compound, space group, case, method, remark, segregation energy at the site closest to the fault plane (negative = bound) [eV]
titanium, "P6_3/mmc, no. 194", Au on Ti's site at the I2 stacking fault on (0001), RPBE on r²SCAN geometries, not checked against measurements, -0.268